Task: estimate the DFT-LDA result for the S(P) defect in Mg2Sn2PAs3 [C2, No. 5] (1/4 substitution) (remark: doubtful: it includes the strain energy of another functional's geometry).
Answer: substitution energy -0.42 eV

Q: What does hybrid DFT (HSE06) give for As substituting for Ge (next to 2 Ge and 2 Si) in Sn3Ge4Si5 [Pm] (1 in 8)?
A: The substitution energy is 0.49 eV.

Task: estimate the hybrid DFT (HSE06) result for the Sb(Bi) defect in Pd6ZnBi [P4/mmm, No. 123] (1/4 substitution).
Answer: substitution energy -0.53 eV

Q: What does DFT-LDA give for the Si(Ge) defect in Co2AlGe [P4/mmm, No. 123] (1/8 substitution) (remark: doubtful: it includes the strain energy of another functional's geometry)?
A: The substitution energy is -0.86 eV.

Task: estimate the DFT-LDA result for the Tl(Hg) defect in AgHg2GaSe4 [I-42m, No. 121] (1/8 substitution) (remark: doubtful: it includes the strain energy of another functional's geometry).
Answer: substitution energy 0.32 eV

Q: What does hybrid DFT (HSE06) give for the Sb(Nb) defect in Ta6Nb2CN3 [P2/m, No. 10] (1/4 substitution)?
A: The substitution energy is 4.29 eV.

Q: What does DFT (r2SCAN) give for the Ag(Ni) defect (12-fold site) in Ni5InP [P4/mmm, No. 123] (1/20 substitution)?
A: The substitution energy is 0.85 eV.

Task: estimate the SG4 result for the Se(Te) defect (site 4 of 5) in CdHg3ZnTe5 [R3m, No. 160] (1/20 substitution) (remark: doubtful: it includes the strain energy of another functional's geometry).
Answer: substitution energy -0.13 eV